tetragonal polymorph of ZrO₂ (P42/nmc) with silicon replacing 6.25% of the host cations, clamped to the polar phase's (001) plane at +1% biaxial strain, in its own lowest orientation, one quasi-random Zr30Si2O64 cell
functional: DFT (r2SCAN)
remark: not checked against measurements; the tetragonal cell is distorted, and is tetragonal only on average
tr(ε∞)/3: 4.87

tetragonal (P42/nmc) ZrO2 with Mg on 3.12% of the cation sites and Mo on 3.12% of the cation sites, stress-free, one quasi-random Zr30MgMoO64 cell
functional: DFT-LDA
remark: not checked against measurements
tr(ε∞)/3: 5.61